Relaxed structures from a DFT study of interstitial Be at the B core of the 30° Shockley partial in BAs (F-43m)

They can include metastable forms and reference structures, such as a clean host or a free molecule. Learned potentials proposed many of the starting structures, and made any amorphous part.

The defect in the dipole's cell (As288B288Be), relaxed in r2SCAN:
577
Lattice="18.0959 -16.6167 0.8433 17.1672 16.6167 -0.6945 0 0 13.5337" pbc="T T T"
As 10.554 7.95 -0.266
B 12.535 8.623 -0.176
B 24.257 8.638 -0.204
As 12.552 10.699 -0.158
B 14.578 3.105 -0.052
As 14.527 5.176 -0.11
As 20.396 5.177 -0.085
B 16.483 5.865 -0.087
B 22.335 5.875 -0.129
As 16.465 7.936 -0.101
As 22.317 7.937 -0.14
B 18.42 8.624 -0.096
As 18.427 10.695 -0.074
B 14.528 11.394 -0.088
B 20.378 11.382 -0.092
As 18.507 2.413 -0.012
B 20.443 3.11 -0.038
As 14.59 13.472 -0.023
As 20.406 13.453 -0.038
B 16.56 14.164 0.001
As 16.661 -0.353 0.094
B 12.798 0.334 0.082
B 18.591 0.341 0.075
B 22.634 -2.412 0.217
As 10.905 -0.385 0.156
B 10.939 -2.47 0.26
As 24.71 -5.856 0.378
B 9.051 -5.301 0.406
As 9.053 -3.281 0.401
As 26.694 -3.027 0.414
As 7.09 -5.936 0.504
B 26.685 -5.137 0.467
B 5.178 -2.473 0.611
B 28.743 -2.418 0.719
As 5.229 -0.371 0.744
B 3.346 0.352 0.829
As 34.776 -0.357 0.975
As 28.99 -0.342 1.006
B 32.855 0.352 1.02
As 3.548 2.435 1.009
B 5.552 3.112 1.084
As 5.595 5.19 1.159
B 29.13 3.191 1.27
As 29.141 5.241 1.314
B 7.58 5.856 1.321
As 27.191 2.56 1.41
B 9.564 8.665 1.391
As 9.649 2.366 1.502
As 11.564 5.172 1.498
B 25.251 5.908 1.451
As 13.517 7.943 1.541
As 25.239 7.959 1.459
B 27.264 0.529 1.594
B 11.608 3.093 1.567
B 23.364 3.123 1.596
As 17.469 5.174 1.615
As 23.321 5.191 1.551
B 13.53 5.866 1.561
B 19.416 5.864 1.605
As 19.395 7.932 1.592
B 15.483 8.629 1.585
B 21.342 8.62 1.563
As 15.495 10.705 1.609
As 21.342 10.683 1.58
B 17.459 11.392 1.627
As 25.382 -0.326 1.711
B 21.533 0.349 1.738
As 15.574 2.411 1.666
As 21.436 2.42 1.655
B 17.519 3.104 1.665
As 17.502 13.466 1.688
B 19.46 14.161 1.68
B 17.751 -13.474 1.846
As 8.095 -0.563 1.751
As 13.746 -0.361 1.807
As 19.599 -0.351 1.77
B 9.905 0.315 1.813
B 15.676 0.341 1.775
As 15.792 -14.172 1.854
As 17.797 -11.402 1.908
B 19.76 -10.713 1.926
B 15.865 -7.943 1.947
As 15.848 -5.876 1.936
B 17.794 -5.185 1.925
As 17.748 -3.114 1.876
As 23.638 -3.099 1.948
B 13.836 -2.432 1.89
B 19.691 -2.422 1.873
B 13.917 -10.695 1.956
As 13.919 -8.634 1.977
As 19.776 -8.639 1.951
B 21.74 -7.953 1.993
As 21.731 -5.875 1.974
B 11.944 -5.21 1.994
B 23.692 -5.18 2.033
As 11.913 -3.143 1.953
B 25.583 -2.389 2.003
As 25.693 -8.661 2.141
B 10.022 -7.98 2.082
As 10.015 -5.931 2.089
B 8.07 -2.569 2.083
As 27.676 -5.849 2.208
B 6.118 -5.253 2.218
B 29.676 -5.206 2.35
As 6.131 -3.201 2.254
As 29.726 -3.144 2.398
B 6.349 0.318 2.413
B 31.715 -2.453 2.505
As 2.388 -0.361 2.503
B 0.47 0.349 2.55
As 31.885 -0.357 2.701
B 29.99 0.376 2.752
As 6.556 2.387 2.769
As 30.067 2.469 2.921
B 28.171 5.916 3.036
B 8.578 3.031 3.096
B 26.228 3.237 3.149
As 8.579 5.14 3.059
As 26.215 5.266 3.133
As 10.554 7.957 3.118
B 27.297 0.489 3.159
B 10.554 5.857 3.153
As 22.32 7.935 3.241
B 12.529 8.642 3.217
B 24.264 8.628 3.176
As 12.542 10.728 3.237
As 12.619 2.402 3.308
As 24.336 2.445 3.296
B 14.573 3.102 3.332
B 20.451 3.106 3.343
As 14.525 5.175 3.273
As 20.402 5.175 3.296
B 16.481 5.864 3.296
B 22.342 5.872 3.252
As 16.464 7.936 3.281
B 18.42 8.625 3.286
As 18.429 10.697 3.307
B 14.521 11.4 3.303
B 20.383 11.385 3.289
As 20.42 13.458 3.341
B 24.406 0.362 3.426
As 18.514 2.412 3.368
As 14.561 13.477 3.373
B 16.538 14.165 3.396
As 18.703 -14.177 3.526
As 16.678 -0.352 3.471
As 22.493 -0.341 3.464
B 12.74 0.333 3.485
B 18.611 0.341 3.452
B 14.844 -13.459 3.574
B 20.678 -13.478 3.551
As 14.879 -11.392 3.63
As 20.731 -11.407 3.618
B 16.83 -10.705 3.611
As 16.841 -8.635 3.635
B 18.795 -7.947 3.639
As 18.781 -5.875 3.626
B 14.867 -5.19 3.628
B 20.735 -5.187 3.647
As 14.825 -3.122 3.583
As 20.687 -3.114 3.591
B 10.926 -2.458 3.646
B 16.759 -2.424 3.556
B 22.635 -2.414 3.612
As 10.809 -0.393 3.559
B 22.706 -10.727 3.681
As 11.003 -8.653 3.747
As 22.726 -8.647 3.702
B 12.943 -7.951 3.682
As 12.929 -5.889 3.673
B 24.695 -7.961 3.798
As 24.697 -5.871 3.763
B 9.027 -5.238 3.794
B 26.652 -5.139 3.843
As 9.015 -3.171 3.792
As 26.602 -3.038 3.767
As 7.088 -5.932 3.886
B 5.207 -2.478 3.99
Be 28.691 -2.413 4.134
As 5.344 -0.391 4.101
B 3.417 0.342 4.182
As 34.752 -0.356 4.377
B 32.83 0.353 4.431
As 3.561 2.429 4.383
As 29.032 -0.296 4.506
B 5.559 3.106 4.456
As 5.599 5.188 4.536
B 27.141 0.583 4.692
B 29.139 3.201 4.672
As 29.145 5.247 4.706
B 7.583 5.855 4.703
As 27.195 2.599 4.836
B 9.565 8.671 4.774
As 9.623 2.356 4.891
As 11.559 5.166 4.881
As 23.318 5.192 4.94
B 13.527 5.862 4.943
B 25.249 5.91 4.858
As 13.517 7.94 4.924
As 25.238 7.96 4.853
B 21.341 8.618 4.944
As 15.578 2.411 5.045
As 21.429 2.419 5.046
B 11.595 3.084 4.952
B 17.521 3.104 5.045
B 23.355 3.126 4.989
As 17.47 5.173 4.996
B 19.417 5.863 4.986
As 19.395 7.93 4.973
B 15.484 8.626 4.967
As 15.498 10.702 4.99
As 21.339 10.68 4.963
B 17.462 11.391 5.008
B 15.687 0.341 5.143
B 21.515 0.348 5.145
As 17.507 13.465 5.066
B 19.467 14.161 5.056
As 15.783 -14.171 5.246
B 17.745 -13.472 5.234
As 13.764 -0.36 5.17
As 19.588 -0.351 5.167
As 25.406 -0.322 5.17
B 9.798 0.302 5.249
As 17.795 -11.4 5.294
B 13.92 -10.691 5.343
B 19.758 -10.711 5.31
As 19.776 -8.637 5.336
B 15.866 -7.942 5.332
As 15.848 -5.875 5.321
B 17.793 -5.185 5.31
As 11.916 -3.144 5.328
As 17.745 -3.115 5.262
B 13.84 -2.432 5.267
B 19.688 -2.423 5.262
As 13.92 -8.631 5.363
B 21.74 -7.951 5.378
As 21.732 -5.873 5.361
B 11.946 -5.211 5.371
B 23.695 -5.177 5.421
As 23.644 -3.095 5.362
B 25.599 -2.383 5.408
As 25.694 -8.66 5.523
B 10.022 -7.982 5.453
As 10.016 -5.933 5.451
B 8.044 -2.562 5.549
As 27.676 -5.84 5.59
B 6.113 -5.259 5.604
As 6.117 -3.21 5.652
B 29.675 -5.195 5.785
As 29.734 -3.118 5.89
B 31.71 -2.443 5.943
As 8.036 -0.558 5.912
As 2.419 -0.362 5.861
B 0.502 0.35 5.912
B 6.236 0.336 5.852
As 31.836 -0.343 6.122
B 29.919 0.44 6.236
As 6.531 2.398 6.163
As 30.058 2.497 6.344
As 8.574 5.141 6.445
B 28.168 5.921 6.429
B 8.568 3.035 6.483
As 26.223 5.242 6.54
B 10.553 5.854 6.536
As 10.555 7.951 6.5
B 26.234 3.186 6.578
B 22.334 5.876 6.636
As 22.317 7.937 6.624
B 12.536 8.623 6.606
B 24.257 8.637 6.558
As 12.554 10.701 6.623
As 12.629 2.403 6.687
As 24.329 2.446 6.686
B 14.578 3.104 6.712
B 20.441 3.109 6.728
As 14.528 5.175 6.655
As 20.396 5.177 6.679
B 16.483 5.864 6.678
As 16.466 7.935 6.664
B 18.421 8.623 6.669
As 18.428 10.694 6.691
B 14.53 11.393 6.685
B 20.379 11.382 6.672
As 20.407 13.453 6.726
B 12.799 0.333 6.846
B 18.591 0.341 6.839
B 24.433 0.375 6.827
As 18.507 2.412 6.752
As 14.596 13.47 6.757
B 16.564 14.164 6.782
As 18.715 -14.176 6.903
B 20.688 -13.479 6.928
B 16.753 -2.424 6.941
As 10.906 -0.385 6.921
As 16.661 -0.353 6.858
As 22.51 -0.341 6.858
B 14.844 -13.453 6.969
As 14.88 -11.388 7.018
As 20.737 -11.405 6.998
B 16.831 -10.702 6.996
As 16.842 -8.633 7.019
B 18.795 -7.945 7.023
As 18.781 -5.874 7.011
B 14.863 -5.188 7.013
B 20.734 -5.185 7.033
As 14.819 -3.12 6.967
As 20.682 -3.112 6.98
B 10.939 -2.47 7.025
B 22.627 -2.414 7.007
B 22.713 -10.726 7.062
As 10.996 -8.642 7.134
As 22.733 -8.642 7.085
B 12.94 -7.949 7.068
As 12.924 -5.887 7.058
As 24.709 -5.855 7.148
B 24.706 -7.952 7.181
B 9.051 -5.301 7.17
B 26.684 -5.133 7.24
As 9.053 -3.281 7.165
As 26.694 -3.024 7.192
As 7.09 -5.936 7.266
B 5.179 -2.473 7.375
As 5.231 -0.371 7.507
B 28.733 -2.383 7.554
B 3.35 0.352 7.592
As 34.792 -0.357 7.741
B 32.882 0.356 7.788
As 3.55 2.436 7.774
As 28.868 -0.29 7.914
B 5.554 3.112 7.85
As 5.596 5.191 7.925
B 29.117 3.203 8.075
As 29.138 5.247 8.099
B 7.581 5.856 8.088
B 25.237 5.938 8.232
As 25.232 7.977 8.23
B 9.569 8.66 8.158
As 9.649 2.365 8.268
As 27.182 2.536 8.271
B 11.608 3.091 8.333
As 11.565 5.169 8.264
As 23.312 5.202 8.321
B 13.533 5.859 8.329
As 13.522 7.933 8.309
B 21.342 8.622 8.327
As 21.342 10.683 8.345
As 15.574 2.411 8.431
As 21.422 2.423 8.427
B 17.517 3.104 8.431
B 23.345 3.136 8.371
As 17.469 5.173 8.38
B 19.415 5.865 8.37
As 19.396 7.932 8.357
B 15.487 8.624 8.352
As 15.501 10.699 8.375
B 17.465 11.389 8.394
B 19.469 14.16 8.447
As 8.096 -0.563 8.515
As 19.581 -0.35 8.543
B 15.675 0.341 8.54
B 21.503 0.351 8.521
As 17.515 13.464 8.456
As 15.806 -14.169 8.624
B 17.759 -13.47 8.614
As 17.743 -3.115 8.646
B 19.683 -2.422 8.646
As 13.746 -0.361 8.573
As 25.388 -0.298 8.553
B 9.905 0.314 8.579
As 17.802 -11.399 8.675
B 13.916 -10.691 8.729
B 19.763 -10.711 8.693
As 13.919 -8.631 8.747
As 19.779 -8.636 8.719
B 15.865 -7.942 8.715
As 15.847 -5.876 8.704
As 21.734 -5.872 8.744
B 17.792 -5.185 8.693
As 11.912 -3.141 8.72
As 23.66 -3.095 8.738
B 13.836 -2.431 8.656
B 21.743 -7.95 8.761
B 11.944 -5.208 8.761
B 23.697 -5.175 8.805
B 8.071 -2.569 8.847
B 25.618 -2.364 8.792
As 25.696 -8.661 8.907
B 10.02 -7.973 8.851
As 10.014 -5.926 8.856
B 27.169 0.575 8.94
As 27.681 -5.857 8.974
B 6.118 -5.252 8.982
As 6.131 -3.2 9.018
B 29.671 -5.199 9.14
As 29.713 -3.116 9.22
B 6.349 0.317 9.179
B 31.722 -2.443 9.292
As 2.399 -0.362 9.268
B 0.488 0.351 9.313
As 31.92 -0.355 9.455
B 30.04 0.352 9.523
As 6.556 2.386 9.536
As 30.089 2.457 9.694
As 8.579 5.138 9.826
B 28.166 5.932 9.809
B 8.578 3.029 9.862
B 26.205 3.295 9.916
As 26.203 5.301 9.907
B 10.556 5.851 9.919
As 10.556 7.949 9.884
B 24.258 8.641 9.946
As 14.527 5.169 10.04
B 22.334 5.881 10.021
As 16.467 7.934 10.048
As 22.317 7.942 10.009
B 12.533 8.629 9.982
As 12.55 10.712 9.999
As 12.62 2.401 10.075
As 18.507 2.414 10.136
As 24.323 2.46 10.058
B 14.574 3.099 10.1
B 20.44 3.112 10.112
As 20.396 5.18 10.064
B 16.482 5.862 10.063
B 18.423 8.623 10.054
As 18.433 10.695 10.075
B 14.528 11.393 10.067
B 20.386 11.384 10.056
As 14.58 13.469 10.134
As 20.426 13.457 10.108
As 16.671 -0.352 10.24
As 22.469 -0.338 10.238
B 18.598 0.343 10.222
B 24.357 0.368 10.182
B 16.554 14.165 10.161
As 18.713 -14.175 10.291
B 14.857 -13.46 10.341
B 20.685 -13.475 10.317
B 16.754 -2.423 10.324
As 10.809 -0.392 10.326
B 12.74 0.333 10.252
As 14.884 -11.392 10.397
As 20.736 -11.403 10.385
B 16.833 -10.704 10.378
B 22.712 -10.722 10.448
As 16.842 -8.634 10.402
B 18.796 -7.946 10.406
As 12.929 -5.886 10.441
As 18.781 -5.875 10.394
B 14.866 -5.188 10.396
B 20.735 -5.186 10.415
As 14.821 -3.121 10.35
As 20.687 -3.114 10.36
B 10.925 -2.457 10.413
B 22.635 -2.409 10.383
As 11.002 -8.643 10.517
As 22.733 -8.639 10.469
B 12.943 -7.946 10.451
As 24.713 -5.855 10.53
B 24.707 -7.952 10.565
B 9.025 -5.233 10.561
B 26.691 -5.14 10.618
As 9.014 -3.168 10.559
As 26.705 -3.033 10.565
As 7.085 -5.924 10.654
B 5.212 -2.478 10.758
B 27.238 0.568 10.772
B 28.75 -2.4 10.892
As 5.347 -0.391 10.869
B 3.42 0.343 10.951
As 34.775 -0.357 11.136
As 29.008 -0.323 11.152
B 32.864 0.352 11.178
As 3.563 2.429 11.151
B 5.56 3.106 11.224
As 5.6 5.188 11.303
B 29.14 3.199 11.41
As 27.218 2.522 11.484
As 29.147 5.244 11.464
B 7.584 5.853 11.47
B 9.568 8.659 11.541
As 11.559 5.164 11.649
B 25.239 5.933 11.621
As 25.233 7.975 11.623
As 9.622 2.356 11.658
B 11.595 3.082 11.719
B 23.343 3.136 11.745
As 23.312 5.202 11.705
B 13.529 5.856 11.709
As 13.52 7.931 11.688
As 19.395 7.931 11.742
B 15.486 8.623 11.734
B 21.34 8.62 11.714
As 21.339 10.681 11.733
As 25.526 -0.282 11.792
As 15.577 2.411 11.814
As 21.421 2.424 11.81
B 17.519 3.105 11.815
As 17.469 5.174 11.765
B 19.415 5.865 11.755
As 15.501 10.699 11.757
B 17.465 11.389 11.775
As 17.516 13.464 11.832
B 19.472 14.16 11.823
As 13.762 -0.36 11.939
As 19.577 -0.35 11.935
B 15.684 0.341 11.914
B 21.497 0.351 11.907
As 15.8 -14.173 12.007
B 17.755 -13.471 11.999
As 17.742 -3.115 12.027
B 13.839 -2.431 12.035
B 19.682 -2.422 12.025
B 9.797 0.302 12.017
As 17.8 -11.399 12.059
B 13.92 -10.69 12.106
B 19.761 -10.709 12.077
As 13.921 -8.631 12.128
As 19.779 -8.634 12.102
B 15.866 -7.942 12.098
B 21.744 -7.947 12.144
As 15.847 -5.875 12.088
As 21.739 -5.867 12.125
B 11.946 -5.208 12.139
B 17.792 -5.185 12.076
As 11.915 -3.142 12.096
As 23.676 -3.082 12.112
B 10.02 -7.974 12.221
As 10.015 -5.928 12.22
B 23.705 -5.168 12.184
B 25.647 -2.35 12.155
As 25.696 -8.663 12.29
B 8.044 -2.562 12.318
As 27.678 -5.858 12.357
B 6.112 -5.257 12.375
As 6.118 -3.209 12.422
B 29.668 -5.203 12.52
As 29.709 -3.122 12.579
As 2.42 -0.362 12.632
B 6.236 0.335 12.621
B 31.71 -2.443 12.674
As 8.036 -0.558 12.682
B 0.501 0.35 12.683
As 31.862 -0.35 12.842
B 29.946 0.375 12.88
As 6.531 2.398 12.931
As 30.058 2.46 13.064
B 26.249 3.161 13.245
As 8.574 5.14 13.212
B 28.172 5.919 13.181
B 8.568 3.034 13.251
As 26.232 5.227 13.267
B 10.552 5.853 13.304
As 24.338 2.449 13.421
B 24.473 0.387 13.492
As 12.628 2.404 13.455
As 22.533 -0.339 13.586
As 18.716 -14.176 13.672
B 14.84 -13.466 13.722
B 20.689 -13.479 13.696
As 14.819 -3.12 13.734
As 20.687 -3.111 13.734
B 16.753 -2.424 13.708
As 14.877 -11.396 13.778
As 20.737 -11.405 13.765
B 16.829 -10.707 13.761
B 22.713 -10.727 13.829
As 16.841 -8.636 13.785
B 12.941 -7.95 13.832
B 18.795 -7.946 13.789
As 12.924 -5.887 13.825
As 18.782 -5.874 13.775
B 14.863 -5.189 13.78
B 20.736 -5.184 13.795
As 10.997 -8.643 13.896
As 22.733 -8.642 13.851
B 24.706 -7.953 13.947
